When Ag2Cu7SbSn2 in No. 156 is calculated with PBEsol, the density of states N(E) averaged over approximately EF ± 0.4 eV is 0.243 states/eV per atom.
We ran PBEsol on SnSiGe2 in P3m1 (P3m1 order with 25% unlike pairs) and found that its density of states N(E) averaged over approximately EF ± 0.4 eV is 0.090 states/eV per atom and its energy relative to the P31m ordering is 2.463 meV/atom.
When CrGa4 in Im-3m is calculated with LDA, the density of states N(E) averaged over approximately EF ± 0.4 eV is 0.146 states/eV per atom.
When Co9NbTaTi in No. 99 (+1.6% (100) biaxial strain, out-of-plane dimension fixed) is calculated with PBE, the density of states N(E) averaged over approximately EF ± 0.4 eV is 1.252 states/eV per atom and the avg. in-plane stress (+ = tension) is 7.707 GPa.
We ran optB88-vdW on Zr5TiN6 in C2/m and found that its density of states N(E) averaged over approximately EF ± 0.4 eV is 0.380 states/eV per atom.
We ran PBEsol on CoRh in No. 227 and found that its density of states N(E) averaged over approximately EF ± 0.4 eV is 1.333 states/eV per atom, its spin polarization ratio near the Fermi energy is -29.47 % and its largest local magnetic moment (spin contribution) is 1.835 μ_B.
When Nb2O8TiW in No. 6 is calculated with LDA, the density of states N(E) averaged over approximately EF ± 0.4 eV is 0.462 states/eV per atom.
When N4NbTa2Ti in No. 156 is calculated with WC, the density of states N(E) averaged over approximately EF ± 0.4 eV is 0.304 states/eV per atom.
We ran PBE on WS3 in P6/mmm (remark: doubtful) and found that its density of states N(E) averaged over approximately EF ± 0.4 eV is 0.573 states/eV per atom.
We ran LDA on Ti4V3N7 in C2/m (+2% uniaxial strain along [100], other dimensions held) and found that its density of states N(E) averaged over approximately EF ± 0.4 eV is 0.512 states/eV per atom, its total energy per atom referenced to zero strain is 6.148 meV/atom and its uniaxial normal stress (compression negative) is 10.63 GPa.
We ran PBEsol on CsGa7 in No. 166 and found that its density of states N(E) averaged over approximately EF ± 0.4 eV is 0.156 states/eV per atom.
We ran PBE+D3(BJ) on NbSeTe in P-6m2 (P-6m2 order with 5% unlike pairs) (remark: doubtful) and found that its density of states N(E) averaged over approximately EF ± 0.4 eV is 0.784 states/eV per atom.
When AuCuSn2 in No. 156 (-2.4% (0001) biaxial strain) is calculated with optB88-vdW, the density of states N(E) averaged over approximately EF ± 0.4 eV is 0.345 states/eV per atom and the avg. in-plane stress (+ = tension) is -3.227 GPa.
We ran LDA on C2Cr3N4Ti3 in No. 156 (remark: doubtful) and found that its density of states N(E) averaged over approximately EF ± 0.4 eV is 0.701 states/eV per atom, its spin polarization ratio near the Fermi energy is 20.37 % and its largest local magnetic moment (spin contribution) is 1.620 μ_B.
When B6InP7 in No. 42 is calculated with PBE+D3(BJ), the density of states N(E) averaged over approximately EF ± 0.4 eV is 0.075 states/eV per atom.
When C6MoNbW4 in No. 187 is calculated with PBEsol, the density of states N(E) averaged over approximately EF ± 0.4 eV is 0.267 states/eV per atom.
When AlAu4Ga3O8 in No. 164 is calculated with PBE (remark: doubtful), the density of states N(E) averaged over approximately EF ± 0.4 eV is 0.054 states/eV per atom.
When NiSc2Se4 in No. 227 is calculated with PBE (remark: not the ground state), the density of states N(E) averaged over approximately EF ± 0.4 eV is 0.660 states/eV per atom, the spin polarization ratio near the Fermi energy is -59.43 % and the largest local magnetic moment (spin contribution) is 1.031 μ_B.
We ran LDA on CaZn2 in No. 191 and found that its density of states N(E) averaged over approximately EF ± 0.4 eV is 0.600 states/eV per atom.
We ran PBEsol on Al3N2P in P3m1 (on the lattice of Ga3N2P) and found that its density of states N(E) averaged over approximately EF ± 0.4 eV is 0.065 states/eV per atom.
We ran PBEsol on HgNiO2 in R-3m (remark: doubtful) and found that its density of states N(E) averaged over approximately EF ± 0.4 eV is 0.433 states/eV per atom.
When Mn2V in No. 194 is calculated with LDA (remark: doubtful: the average over energy may be far from the value at the Fermi level itself, and can even change the other way), the density of states N(E) averaged over approximately EF ± 0.4 eV is 1.477 states/eV per atom.
When Co7Ge6Ti4 in No. 229 is calculated with PBE (remark: doubtful), the density of states N(E) averaged over approximately EF ± 0.4 eV is 0.638 states/eV per atom.
When Mo2N3Zr in No. 187 is calculated with r2SCAN, the density of states N(E) averaged over approximately EF ± 0.4 eV is 0.494 states/eV per atom.